According to PET-OMat-S (machine-learned potential), Tl2ClBr (R-3m) (remark: without LO-TO splitting) has a highest Γ-point phonon frequency of 121 cm-1.

According to PET-OMat-S (machine-learned potential), orthorhombic MgSiN2 (+2.4% uniaxial strain along [010]) has an E_strained − E_unstrained of 3.945 meV atom⁻¹ and a stress along the uniaxial loading direction (positive for tension) of 4.844 GPa.